{"compound": "pseudo-hollandite TlCr₅Se₈", "system": "neutral selenium vacancy (site 4 of 4), 28-atom supercell, elemental reference states", "method": "MACE-MPA-0 (machine-learned potential)", "formation energy E_f [eV]": 1.94}
{"compound": "Mn₂FeAs", "space_group": "F4̄3m", "system": "neutral manganese vacancy (next to 4 Fe and 4 Mn), 32-atom supercell, elemental reference states", "method": "MACE-MPA-0 (machine-learned potential)", "formation energy E_f [eV]": 0.46}
{"compound": "La₂FeCoCGe₂", "space_group": "Cm", "method": "DFT-PBEsol", "cell parameter a [Å]": 10.94, "b [Å]": 4.025, "lattice constant c [Å]": 7.117, "crystal density [g/cc]": 7.383, "⟨d_NN⟩ [Å]": 2.199, "β angle of the conventional unit cell [deg]": 127.9}
{"compound": "TiRh₂Ni", "space_group": "P4/mmm", "system": "nickel-site aluminum, site fraction 1/8", "method": "DFT (r2SCAN)", "cell parameter a [Å]": 3.864, "lattice constant c [Å]": 3.551, "average of the 12 shortest interatomic distances from the doping site [Å]": 2.692, "per-atom volume change ΔV/V_0 [%]": 0.883}
{"compound": "PbCl₂", "system": "(001)-oriented film, thickness ≈ 9 Å, Br substituted for the outermost Cl", "method": "HSE06@PBE", "ionization potential (IP) [eV]": 7.24}
{"compound": "chalcopyrite-type ZnSnSb₂", "system": "tin-site aluminum, site fraction 1/10", "method": "DFT (r2SCAN)", "cell parameter a [Å]": 6.288, "lattice constant c [Å]": 12.61, "average of the 4 shortest interatomic distances from the doping site [Å]": 2.684, "per-atom volume change ΔV/V_0 [%]": -1.171}
{"compound": "GeC", "space_group": "P6̄m2", "method": "DFT (LDA)", "calculated maximum gap around the Fermi energy [eV]": 0.547, "calculated HOMO-LUMO gap [eV]": 0.547}
{"compound": "CuH₃NCl", "space_group": "I2₁3", "system": "neutral chlorine vacancy, 48-atom supercell, elemental reference states", "method": "PBEsol+D3(BJ)", "remark": "doubtful: it includes the strain energy of another functional's geometry", "formation energy E_f [eV]": 4.22}
{"compound": "Pd6Al", "space_group": "R-3", "method": "DFT-PBEsol", "volume per atom [Å³ per atom]": 14.4}
{"compound": "ordered Ba₂.₅Sr₂.₅Mg", "space_group": "C2/m", "system": "neutral magnesium vacancy, 36-atom supercell, elemental reference states", "method": "PET-MAD-S 1.6 (machine-learned potential)", "formation energy E_f [eV]": 0.62}
{"compound": "D022 TaAl₃", "system": "aluminum-site gold (site 1 of 2), site fraction 1/27", "method": "HSEsol", "N(E) within ~0.4 eV of E_F [states/eV per atom]": 0.192}
{"compound": "WSnS₂Se₂", "space_group": "Cm", "system": "two-dimensional structure, 1L", "method": "r2SCAN+rVV10", "remark": "doubtful", "electron work function [eV]": 5.83}
{"compound": "MgBeZn2Te4", "space_group": "P3m1", "method": "DFT (r2SCAN)", "electron effective mass [mₑ]": 0.17}
{"compound": "Y3PtAu2In3", "space_group": "P-62m", "method": "DFT-PBEsol", "lowest ω_opt(Γ) (< 0 if imaginary) [cm^-1]": 76.08}
{"compound": "Y₅CS₅", "space_group": "P1̄", "system": "neutral yttrium vacancy (site 3 of 3), 33-atom simulation cell", "method": "DFT (LDA)", "N(E) within ~0.4 eV of E_F [states/eV per atom]": 0.059}
{"compound": "Sc₂HfSiO₇", "space_group": "Cm", "method": "DFT-PBEsol", "calculated maximum gap around the Fermi energy [eV]": 4.576, "calculated HOMO-LUMO gap [eV]": 4.576}
{"compound": "InAl5P3Sb3", "space_group": "P3m1", "system": "Cd substituting for In, 1 in 4", "method": "TPSSh", "calculated HOMO-LUMO gap [eV]": 0.000}
{"compound": "C₃N", "space_group": "Cmmm", "system": "neutral nitrogen vacancy, in the carbon-rich limit, using a cell of 32 atoms", "method": "DFT (LDA)", "remark": "doubtful: it includes the strain energy of another functional's geometry", "formation energy E_f [eV]": 5.34}
{"compound": "CaYAuGe", "space_group": "F-43m", "system": "Al substituting for Ge, 1 in 8", "method": "hybrid DFT (HSE06)", "substitutional energy [eV]": 0.57}
{"compound": "Ag₄Al₃", "space_group": "R3m", "method": "DFT (LDA)", "remark": "doubtful: it includes the strain energy of another functional's geometry", "ΔE_f [eV/atom]": -0.06}
{"compound": "Mg₃Ir₂PtIn₃", "space_group": "P6̄2m", "system": "(101̄0) surface, 13.2-Å-thick slab", "method": "TM", "electron work function [eV]": 4.11}
{"compound": "Hf₃S₃Se₂Te", "system": "neutral sulfur vacancy in a sheet, 36-atom simulation cell", "method": "AM05", "remark": "doubtful", "net spin magnetization integrated over the cell [μB]": 0.000}
{"compound": "Ti2Ge", "space_group": "I4/mmm", "system": "Pb substituting for Ge, 1 in 10", "method": "DFT (LDA)", "N(E) within ~0.4 eV of E_F [states/eV per atom]": 0.983}
{"compound": "Hg₃S₂Se", "space_group": "Cm", "system": "neutral mercury vacancy (next to 2 S and 2 Se), 36-atom supercell, elemental reference states", "method": "DFT (LDA)", "remark": "doubtful: it includes the strain energy of another functional's geometry", "formation energy E_f [eV]": 2.61}